First-principles data

Compound, System, Method, Remark, Shortest In–F bond length [Å], Longest In-F bond distance [Å], Shortest In–O bond length [Å], Longest In-O bond distance [Å]
bixbyite-type In2O3(111) fluorinated to 10.1 F atoms/nm², surface In atom (bonded to 4 F and 3 O; 2.1 Å below the surface's top heavy atom), r2SCAN+rVV10, one of several forms of this termination, 2.10, 2.24, 2.12, 2.28